With r2SCAN meta-GGA, we obtain for the F-43m SiGe host with boron incorporated at 1.56% of the silicon lattice positions (3.7×10²⁰ cm⁻³) (ordered alloy, neutral dopants in a periodic supercell, undoped r2SCAN lattice parameters) (remark: not checked against measurements) a mean linear lattice strain if the cell were freed of -0.207 %, a linear lattice strain per dopant density of -5.64 Å³ and a computed change in the band gap from the dopants' lattice strain alone of -0.010 eV. Calculations on R3m-structured InGaZnO4 with 7.7×10²⁰ Si atoms per cubic centimeter in place of 6.25% of its In atoms (Ga and Zn each in their own layers, periodic dopant array in the neutral charge state, lattice constrained to that of the undoped crystal (r2SCAN)) with r2SCAN meta-GGA (remark: not checked against measurements) yield a mean linear lattice strain if the cell were freed of -0.259 %, a lattice strain along c if the cell were freed of 0.044 %, a lattice strain perpendicular to c if the cell were freed of -0.410 %, a linear lattice strain per dopant density of -3.37 Å³ and a computed change in the band gap from the dopants' lattice strain alone of 0.022 eV.